AlTiMoO6 in Cmmm, no. 65; hybrid DFT (HSE06); calculated smallest direct gap 1.88 eV
lithium aluminium sulfate in P-4, no. 81; PBE0; calculated smallest direct gap 8.50 eV; volumetric mass density 2.05 g/cm3